Calculated properties

r2SCAN predicts that an Y-on-Ru substitution (Y_{Ru}) in B2 ruthenium monoaluminide (space group Pm-3m) (remark: not checked against measurements) has a relaxation volume of 14.5 Å^3, a formation energy sensitivity to equibiaxial tensile strain in the (001) plane, ∂E_form/∂ε of -215 meV/% and a strain coefficient of the formation energy for uniaxial stress along [100], tension positive of -74 meV/%. PBEsol gives Ru2 cluster adsorbed on graphene (no reaction with the surface) (remark: the same calculation in r2SCAN+rVV10 missed its lab check) an energy of the heaped or upright form less the flat-lying form of 0.23 eV. r2SCAN predicts that cubic boron nitride (BN) (space group F-43m) (fully relaxed (111)[-1-12] shear deformation) (remark: this method missed its lab check) has a theoretical shear strength at the first true-stress peak of 90.2 GPa and a ratio of ideal shear strength to shear modulus of 0.250. r2SCAN+rVV10 gives a top Al atom (originally bonded to 5 F) carrying 1 THF on 5-coordinate surface site on α-AlF3(01-12) (simulation cell with a 1.92 nm² cross-section parallel to the surface) a Bader charge on Al of 2.66 e, a total Bader charge of the ligands of 0.05 e, a displacement of the Al atom away from the surface of 0.26 angstrom, a smallest bond length linking the aluminum atom to the surface of 1.79 angstrom and a number of remaining Al–surface bonds of 5. RPBE//r2SCAN+rVV10 predicts that the removal of one surface atom as RuO2F2(g) on Ru(0001), with a quarter layer of O in hcp hollows (2×2), after adsorbing 23.8 F per nm² (1.01 nm² cell) (remark: not checked against measurements; a rebuilt layer, which a real surface needn't reach; an upper bound) has an energy required for removal at the least strongly held site found, any ligands being taken from the surface of 2.00 eV. ωB97X-D3(BJ) gives gaseous TiI⁺ (triplet, cation of: titanium monoiodide) a net Hirshfeld charge on the Ti atom of 0.94 e, a net Hirshfeld charge on the I atom of 0.06 e, a Hirshfeld N_α − N_β for the Ti atom of 2.02 and a Hirshfeld N_α − N_β for the I atom of -0.02. rev-vdW-DF2 predicts that gaseous Ca(C9H10BN6)2 (C9H10BN6 has SMILES c1cnn([BH-](n2cccn2)n2cccn2)c1) (from the crystal with space group P21/c, 4 formula units per primitive cell, hypothetical packing copied from the Sr analogue) has a dipole moment of 0.00 D and a mean distance between bonded calcium and nitrogen atoms of 2.450 angstrom. RPBE//rev-vdW-DF2 predicts that CH3N(CH)CCH* → CH3NCCH* + CH* on Al/Co-terminated CoAl(110) has an activation energy from the adsorbed reactant of 0.65 eV. r2SCAN+rVV10//rev-vdW-DF2 predicts that MoO2Br2(ads) on NH-precovered Mo(110) with a NH areal density of 10.7 × 10^14 cm⁻² (1.12 nm² of surface per periodic cell) (remark: the same calculation in rev-vdW-DF2 missed its lab check on clean surfaces; the layer rearranges into a higher form than its reference, and a lower one may exist; it may split as it lands) has a ΔE_ads relative to the clean surface (positive = weaker adsorption) of 2.78 eV. HSE06 gives an As interstitial defect (As_{i}) in 2H-tungsten(IV) selenide (space group P63/mmc) (remark: a lower state may be missing; may be too deep; this method missed its lab check) a (0/1-) CTL above the VBM of 0.50 eV and a (0/1-) CTL below the CBM of 1.02 eV. RPBE + Boltzmann transport predicts that TiAl3-type HfGa3 (remark: the same calculation in r2SCAN missed its lab check) has an a-axis electron mean free path at 295 K, ρλ/ρ_ph of 11.9 nm, an electron mean free path in the c direction at 295 K, as the ρλ product over the electron-phonon resistivity of 12.0 nm, an electron mean free path along [100], weighted by contribution to the current, at 295 K of 12.6 nm and a c-axis electron mean free path at 295 K (current-weighted average) of 12.5 nm. r2SCAN predicts that a Zn atom (bonded to 4 O; 2.40 Å from the defect) at interstitial H (charge -1; as a hydroxyl; nearest metals Zn at 2.4 Å, Zn at 2.4 Å, In at 2.6 Å, Zn at 2.7 Å and Zn at 2.7 Å) in amorphous In-Ga-Zn-O (In:Ga:Zn = 1:3:6) (remark: such values missed their lab check; a learned potential made the glass; metals trap two of the electrons, and in HSE06 such forms are almost never as stable as charge +1) has a ⁶⁷Zn C_Q of 24.9 MHz and a η_Q of 0.67. PW6B95-D3(BJ)//ωB97X-D3(BJ) gives an intermediate in the gas-phase exchange of ligands between TiCl4 and Al(CH3)3 to give Ti(CH3)Cl3 and Al(CH3)2Cl (singlet, with both the reactant and the product bonds) (remark: not checked against measurements) a H_rel (298 K, separated reactants as zero) of -44.4 kJ/mol. optB88-vdW//r2SCAN+rVV10 gives the reaction [C2H5O]* + Hf(NMe2)4 → NMe2* + [C2H5O]Hf(NMe2)3 (Hf(NMe2)4 = tetrakis(dimethylamido)hafnium) at a full inhibitor layer of ethanol (bound by EtOH + OH* → C2H5O* + H2O; 5.9 per nm²), less one molecule per cell, on amorphous HfO2 with 6.7 OH/nm² (cell footprint 1.19 nm²) (remark: not checked against measurements; one patch of a glass that a learned potential made) a reaction energy from the separated reactants to the adsorbed products of -0.82 eV and a ΔE, separated reactants → separated products of 0.27 eV. r2SCAN ΔSCF on r2SCAN+rVV10 geometries predicts that a Si atom (bonded to 2 N and 2 C) of intact adsorbed SiMe2(NMe2)2 on bare W(110) slab (0.88 nm⁻² coverage) (remark: not checked against measurements; at best metastable, as a reacted form is lower) has an initial-state part of the Si 2p3/2 shift (relative to Si bonded to 2 N and 2 C in gaseous SiMe2(NMe2)2, after adding the adsorbate-free surface's work function) of 3.00 eV. r2SCAN on r2SCAN+rVV10 geometries predicts that an F atom (in CHF2; bonded to C; accepting 2 H bonds from N; one of 2 alike) of reacted CF2 (turned into CHF2 (with H from the slab, on N)) on AlN(0001) with 0.75 ML NH2 and 0.25 ML NH3 together capping every top Al atom (1.00 nm⁻² coverage) (remark: the slab has an unscreened polarization field; other products may be lower) has an initial-state Bader charge of F (no core hole) of -0.68 e, a q_Bader(F) with the core hole (hole charge included) of 0.04 e, a Bader electrons gained by the adsorbate upon core-hole creation (overestimates the charge transfer) of 0.33 and a peak-to-peak variation of the initial-state fluorine 1s shift among like atoms of 0.09 eV.